First-principles data

Zn3Cd2S3Se2 (R3m, No. 160), (11-20) surface plane, film 3.9 angstroms in thickness
functional: PBEsol
VBM depth below vacuum: 6.0 eV

TiGeO4 (Pnc2)
functional: PBE
cell volume per atom: 10 A^3/atom

Au4N3F3 (C2, No. 5), (100) surface plane, film 17.9 angstroms in thickness
functional: PBE
surface energy σ: 0.1 J/m2

BN (P-6m2), sheet, 2 layers
functional: r2SCAN
remark: doubtful
VBM depth below vacuum: 6.1 eV

AlGaAsSb (P3m1, No. 156), (11-20) surface plane, film 4.2 angstroms in thickness
functional: PBE
VBM depth below vacuum: 5.4 eV

GaIn3N4 (Cm, No. 8)
functional: PBE
mean bond length at the In site for 4-fold coordination: 2.171 angstrom

GaBP2 (R3m, No. 160), S_P (next to 3 B and 1 Ga), in-plane biaxial strain of +1.6%, (0001) orientation (pseudocubic {111}), 1-in-14 substitution
functional: PBE
M_tot per cell: 0.926 μB
maximum spin magnetic moment on a single atom: 0.224 μB

SnZnO3 (C2/m, No. 12), (001) surface plane, film 18.0 angstroms in thickness
functional: PBE
VBM depth below vacuum: 7.6 eV

alpha-W, (110) surface plane, film 4.5 angstroms in thickness
functional: LDA
remark: doubtful: it includes the strain energy of another functional's geometry
surface energy σ: 3.5 J/m2
experimental value: W (bcc, Im-3m): mean surface energy 2.8 J/m²

TiZrO4 (P2/c, No. 13), (001) surface plane, film 5.1 angstroms in thickness
functional: rigid-ion Morse (force field)
surface energy σ: 1.4 J/m2

Ga2PtFe (P4/mmm, No. 123), (110) surface plane, film 4.2 angstroms in thickness
functional: PW91
remark: doubtful: it includes the strain energy of another functional's geometry
surface energy σ: 1.2 J/m2

Ti4CN3 (P-3m1, No. 164)
functional: PW91
average DOS within approximately ±0.4 eV of the Fermi level: 0.286 states/eV per atom

CuPt-ordered GaAlAs2 (R3m), (11-20) surface, 12.1 Å film
functional: PBEsol
electron affinity χ: 4.3 eV

BiSi3 (Im-3m, No. 229)
functional: PBEsol
cell volume per atom: 20 A^3/atom

β-Ag2Te (P21/c), (010) surface, 4.5 Å film
functional: PBE
surface energy σ: 0.2 J/m2

Li3NaH8N4 (I-4, No. 82), V_Li^{×} (6-fold site), supercell of 32 atoms
functional: PBE+D3
calculated largest gap near EF: 1.920 eV
calculated HOMO-LUMO gap: 0.281 eV

Ru3Pt (Imm2)
functional: SevenNet-0 (machine-learned potential)
cell volume per atom: 14 A^3/atom

Zr2HfSe6 (C2/m, No. 12), freestanding sheet, 1-layer slab
functional: PBE+D3(BJ)
calculated energy band gap: 0.4 eV

MoSSe (Cm, No. 8), freestanding sheet, 1-layer slab
functional: r2SCAN+D3(BJ)
VBM depth below vacuum: 5.8 eV

FeNi (R-3m, No. 166)
functional: PBEsol
Fermi velocity averaged over the Fermi surface: 3.617 10⁵ m/s
spin polarisation near the Fermi level: -51.02 %
maximum spin magnetic moment on a single atom: 2.460 μB
experimental value: Fe0.5Ni0.5 (alloy, Fm-3m): ordered moment 2.6 μB (for Fe, neutron diffraction and magnetometry)

AlGaInAs3 (Imm2, No. 44)
functional: PET-MAD-S 1.6 (machine-learned potential)
formation enthalpy: -0.5 eV atom⁻¹

NiNb2S5 (Cmcm), sheet, 1 layer
functional: PET-OMat-S (machine-learned potential)
remark: doubtful: it includes the strain energy of another functional's geometry
formation enthalpy: -0.9 eV atom⁻¹

HfSiO4 (Ima2)
functional: PBE
lattice constant a: 5.587 angstrom
lattice parameter b: 10.07 angstrom
c-axis lattice parameter: 10.86 angstrom
D_calc: 2.942 g/cm³
nearest-neighbor distance averaged over all atoms: 1.729 angstrom
mean bond length at the Si site for 4-fold coordination: 1.641 angstrom
experimental value: HfSiO4 (tetragonal, I41/amd): density 7 g/cm³ (298 K)

AlNiReLu (F-43m, No. 216)
functional: PET-OMat-S (machine-learned potential)
cell volume per atom: 16 A^3/atom